{"formula": "hexagonal Au2 Th1", "sg": "P6/mmm", "case": "(10-11) face, outermost layer Au, subsurface Th", "xc": "r2SCAN", "vertical relaxation of surface gold (negative towards the centre of the slab) [angstrom]": -0.16}
{"formula": "Heusler Ru2TiSn", "sg": "Fm-3m", "case": "(111) surface, ending in half a plane of Ti over Ru", "xc": "r2SCAN", "vertical relaxation of surface titanium (negative towards the centre of the slab) [angstrom]": -0.34}
{"formula": "rhombohedral Hf2 P2 Te4 Zr3", "sg": "R-3m", "case": "(0001) face, outermost layer Te, subsurface Hf", "xc": "r²SCAN+rVV10", "vertical relaxation of surface tellurium (negative towards the centre of the slab) [angstrom]": 0.00}
{"formula": "Ba3Cr2MoO9", "sg": "P63/mmc", "case": "(10-10) surface, ending in 2 O over Ba2Cr2O2", "xc": "r²SCAN+U", "vertical relaxation of surface oxygen (negative towards the centre of the slab) [angstrom]": -0.10}
{"formula": "Sr2Ca2P2O", "sg": "I4/mmm", "case": "(103) surface, ending in half a plane of Sr2Ca over P", "xc": "r2SCAN", "vertical relaxation of surface strontium (negative towards the centre of the slab) [angstrom]": -0.49, "vertical relaxation of surface calcium (negative towards the centre of the slab) [angstrom]": -0.38}
{"formula": "U3Ni4Si4", "sg": "Immm", "case": "(011) surface, ending in half a plane of U over Ni and Si", "xc": "r2SCAN", "vertical relaxation of surface uranium (negative towards the centre of the slab) [angstrom]": -0.18}
{"formula": "tetragonal Al21 Pt8", "sg": "I4_1/a", "case": "(100) face, outermost layer a half-occupied layer of Al, subsurface Al and Al", "xc": "r2SCAN", "vertical relaxation of surface aluminum (negative towards the centre of the slab) [angstrom]": -0.40}
{"formula": "orthorhombic Al5 Co6 Mn1", "sg": "Cmmm", "case": "(001) face, outermost layer a half-occupied layer of Al, subsurface 3 Co", "xc": "r2SCAN", "vertical relaxation of surface aluminum (negative towards the centre of the slab) [angstrom]": -0.06}
{"formula": "orthorhombic As1 Cd1 P1 Sn1", "sg": "I2_12_12_1", "case": "(001) face, outermost layer a half-occupied layer of As, subsurface Sn", "xc": "r²SCAN+rVV10", "vertical relaxation of surface arsenic (negative towards the centre of the slab) [angstrom]": 0.09}
{"formula": "monoclinic Hg1 Mg2 Te3", "sg": "Cc", "case": "(010) face, outermost layer MgHgTe2, subsurface Mg2Te2", "xc": "r²SCAN+rVV10", "vertical relaxation of surface tellurium (negative towards the centre of the slab) [angstrom]": 0.21, "vertical relaxation of surface mercury (negative towards the centre of the slab) [angstrom]": -0.61, "vertical relaxation of surface magnesium (negative towards the centre of the slab) [angstrom]": -0.58}
{"formula": "Ba2BiTaO6", "sg": "C2/m", "case": "(001) surface, ending in half a plane of Bi over O", "xc": "r2SCAN", "vertical relaxation of surface bismuth (negative towards the centre of the slab) [angstrom]": -0.19}
{"formula": "tetragonal Au1 Be12", "sg": "I4/mmm", "case": "(110) face, outermost layer a half-occupied layer of Be, subsurface 2 Be and 2 Be", "xc": "r2SCAN", "vertical relaxation of surface beryllium (negative towards the centre of the slab) [angstrom]": -0.19}
{"formula": "hexagonal C2 Mg1 Zr3", "sg": "P6_3/mmc", "case": "(10-10) face, outermost layer 0.5 Mg (out of MgZr), subsurface Zr (out of ZrC), C (out of ZrC), Mg0.5Zr (out of MgZr) and ZrC", "xc": "r2SCAN", "vertical relaxation of surface magnesium (negative towards the centre of the slab) [angstrom]": -0.87}
{"formula": "monoclinic In1 O6 Sr2 Ta1", "sg": "C2/m", "case": "(001) face, outermost layer a half-occupied layer of In, subsurface O", "xc": "r2SCAN", "vertical relaxation of surface indium (negative towards the centre of the slab) [angstrom]": -0.64}
{"formula": "AuBe5-type ZrNi5", "sg": "F-43m", "case": "(100) face, outermost layer a half-occupied layer of Ni, subsurface 2 Ni", "xc": "r2SCAN", "vertical relaxation of surface nickel (negative towards the centre of the slab) [angstrom]": -0.40}
{"formula": "Rb2Ni(H2P2O7)2·2H2O", "sg": "P-1", "case": "(100) surface, ending in O over H", "xc": "r²SCAN+U", "vertical relaxation of surface oxygen (negative towards the centre of the slab) [angstrom]": 0.03}
{"formula": "Sr2CaMoO6", "sg": "P21/c", "case": "(10-1) surface, ending in O over O and O", "xc": "r2SCAN", "vertical relaxation of surface oxygen (negative towards the centre of the slab) [angstrom]": -0.32}
{"formula": "ZrTiSe4", "sg": "P2/m", "case": "(001) surface, ending in 2 Se over ZrTi", "xc": "r²SCAN+rVV10", "vertical relaxation of surface selenium (negative towards the centre of the slab) [angstrom]": 0.01}
{"formula": "tetragonal Ag1 As1 In2 S2", "sg": "I-4m2", "case": "(116) face, outermost layer Ag1 As1 In2 S2, subsurface Ag1 As1 In2 S2", "xc": "r²SCAN+rVV10", "vertical relaxation of surface indium (negative towards the centre of the slab) [angstrom]": -0.50, "vertical relaxation of surface silver (negative towards the centre of the slab) [angstrom]": -0.58, "vertical relaxation of surface arsenic (negative towards the centre of the slab) [angstrom]": 0.34}
{"formula": "Tb3NiSi2", "sg": "Pnma", "case": "(001) surface, ending in Tb over Si", "xc": "r2SCAN", "vertical relaxation of surface terbium (negative towards the centre of the slab) [angstrom]": -0.11}
{"formula": "orthorhombic H6 Li3 Rh1", "sg": "Pnma", "case": "(101) face, outermost layer H (out of LiH), subsurface Li, Li (out of LiH) and 2 H", "xc": "r2SCAN", "vertical relaxation of surface hydrogen (negative towards the centre of the slab) [angstrom]": 0.06}
{"formula": "AgMgAlF6", "sg": "P-31c", "case": "(10-10) surface, ending in Mg (out of MgAl) over 2 F, 2 F, Al (out of MgAl) and 2 F", "xc": "r2SCAN", "vertical relaxation of surface magnesium (negative towards the centre of the slab) [angstrom]": -0.41}
{"formula": "trigonal La1 O6 Pd1 Sb1", "sg": "P-31c", "case": "(10-10) face, outermost layer a half-occupied layer of La2O4, subsurface PdSb", "xc": "r2SCAN", "vertical relaxation of surface lanthanum (negative towards the centre of the slab) [angstrom]": -0.32}
{"formula": "LaPdIn5", "sg": "P4/mmm", "case": "(001) surface, ending in half a plane of Pd over 2 In", "xc": "r2SCAN", "vertical relaxation of surface palladium (negative towards the centre of the slab) [angstrom]": -0.77}